First-principles data

| Crystal | Case | Method | Remark | Vacancy-mechanism activation energy referenced to Nb self-diffusion, ΔE_m − E_b with E_b positive for attraction [eV] |
|---|---|---|---|---|
| Nb-site In in amorphous NbN | site-averaged | RPBE on r2SCAN geometries | not checked against measurements; a learned potential made the glass; some hops differ from the host atom's; some hops end in hardly any well; sites were chosen for an easy hop of the host's atom | -1.36 |